DFT results

monoclinic Sr2YRhO6 [P21/c]
functional: DFT (r2SCAN)
n(Y 4d) per atom summed over filled states: 1.3
occupied Y 4d band center relative to the Fermi level: -3.25 eV
n(Rh 4d) per atom summed over filled states: 6.6
occupied Rh 4d band center relative to the Fermi level: -4.40 eV
n(O 2p) per atom summed over filled states: 5.0
occupied O 2p band center relative to the Fermi level: -2.78 eV

Tutton salt Tl2Ni(SO4)2·6H2O
functional: r2SCAN+U
n(Tl 6s) per atom summed over filled states: 2.0
occupied Tl 6s band centre relative to the VBM: -2.24 eV
n(Tl 6p) per atom summed over filled states: 0.4
occupied Tl 6p band centre relative to the VBM: -2.98 eV
n(Ni 3d) per atom summed over filled states: 8.2
occupied Ni 3d band centre relative to the VBM: -1.83 eV